Simulation summary

SnPdCa$_2$ [No. 123]
functional: PBEsol
formation energy: -0.65 eV per atom

strontium metavanadate [No. 12]
functional: r2SCAN+D3(BJ)-ATM
remark: without LO-TO splitting
highest zone-center phonon: 927 cm⁻¹